DFT results

Compound	Symmetry	Case	Functional	Remark	Energy of substitution [eV]
Th5Pb3	P63/mcm	Ge substituting for Pb, 1 in 12	SevenNet-0 (machine-learned potential)	-	-0.86
Ga4Zn3Ba	P4/mmm, #123	cadmium substituting for gallium, 1/16 substitution	PET-OMat-S (machine-learned potential)	-	0.23
B2 PdAl	Pm-3m	Hg substituting for Al, 1 in 16	GGA-PBEsol	doubtful	1.44
Co2RbSe2	I4/mmm, #139	sulfur substituting for selenium, 1/10 substitution	PET-OMat-S (machine-learned potential)	-	-0.38
AlFeGe	P42/mmc, #131	nickel substituting for iron, 1/8 substitution	GGA-PBEsol	-	-0.20
Al6C3N2	R-3m	Cd substituting for Al (next to 1 C and 3 N), 1 in 18	r²SCAN+SOC	doubtful: it includes the strain energy of another functional's geometry	3.16
manganous oxide (MnO)	R-3m, #166	bismuth substituting for manganese, 1-in-14 doping, with -3.6% equibiaxial strain parallel to (0001)	DFT-LDA	doubtful: it includes the strain energy of another functional's geometry	4.39
FeTa2B2	P4/mbm, #127	phosphorus substituting for boron, 1/12 substitution	r²SCAN	-	0.48
TaLaN2O	Pmc21, #26	zirconium substituting for lanthanum (8-fold site), 1/8 substitution	HSE	doubtful: it includes the strain energy of another functional's geometry	1.58
In5S7	C2/m, #12	tellurium substituting for sulfur (site 3 of 4), 1/21 substitution	HSE	-	0.64
ZrBaAs2O8	C2/m, #12	tin substituting for arsenic, 1/8 substitution	r²SCAN	doubtful: two programs disagree under PBEsol	2.55
AlRu4Sc2Mg	P4/mmm, #123	germanium substituting for aluminum, 1/4 substitution	r²SCAN	-	0.19
SrAuAs	P63/mmc	Se substituting for As, 1 in 8	DFT-LDA	doubtful: it includes the strain energy of another functional's geometry	0.13
rock-salt yttrium(III) nitride	-	chromium substituting for yttrium, 1/16 substitution	GGA-PBEsol	-	4.07
PtCoFe6	Pmmm, #47	gold substituting for platinum, 1/4 substitution	r²SCAN	-	1.39
ordered TaW0.5Mo0.5Se4	P3m1, #156	phosphorus substituting for selenium (site 1 of 8), 1/24 substitution	r²SCAN+SOC	doubtful: it includes the strain energy of another functional's geometry	1.43
TaNb2N3	P-3m1	Zr substituting for Nb (site 1 of 2), 1 in 16	GGA-PBEsol	-	-1.11
PdFe3Ti4	P4/mmm, #123	manganese substituting for iron (site 1 of 3), 1/12 substitution	GGA-PBEsol	-	-0.13
Fe2NiGa	I4/mmm	Si substituting for Ga, 1 in 9	PET-OMat-S (machine-learned potential)	-	-0.58
B6P5Sb	Cm, #8	sulfur substituting for phosphorus (site 4 of 5), 1/10 substitution	PET-OMAD-S (machine-learned potential)	-	1.12
gadolinium orthoaluminate perovskite	Pnma, #62	cadmium substituting for aluminum, 1/8 substitution	r²SCAN	-	8.54
InAl2As3	Pmn21	Ga substituting for In, 1 in 4	HSE	-	-0.24
wurtzstannite HgCu2GeS4	-	gallium substituting for germanium, 1/4 substitution	TM	doubtful: it includes the strain energy of another functional's geometry	-0.58
Zn4Cd2MgS7	Cm, #8	chlorine substituting for sulfur (site 6 of 7), 1/14 substitution	DFT-LDA	doubtful: it includes the strain energy of another functional's geometry	1.13